Computed values

r2SCAN meta-GGA run on YbCrO3 [Pnma], neutral O interstitial, 40-atom cell, from the pure elements (remark: doubtful: it includes the strain energy of another functional's geometry) finished: formation energy = 2.88 eV